According to DFT (r2SCAN), interstitial Fe (Fe_i) in cubic boron arsenide (space group F-43m) (net charge: +1, number of unpaired electrons: 3) (remark: rough, as its electronic state depends on the k-points) has a distance from Fe to As (the 4th to 6th nearest As) of 2.52 Å and a stretching force constant between Fe and As (the 4th to 6th nearest As) of 4.6 eV/Å².